Q: What does HSE06-D3(BJ)//r²SCAN+rVV10 give for a neutral N atom on Si's site in H/3C-SiC(001)-2×1 (1.52 nm² cell) (remark: r2SCAN+rVV10 missed its lab check; the dopant has lost some of that site's bonds)?
A: The segregation energy from the ninth atomic layer to the top atomic layer, with that site's H gone to the gas as ½ H2 (negative if favourable) is -4.04 eV.

Q: What does RPBE//r²SCAN+rVV10 give for a neutral Te atom on Si's site in H-terminated Si(001)-(2×1) under +1.5% in-plane strain (2.44 nm² cell) (remark: r2SCAN+rVV10 missed its lab check)?
A: The segregation energy from the ninth atomic layer to the top atomic layer, with that site's H gone to the gas as ½ H2 (negative if favourable) is -1.53 eV.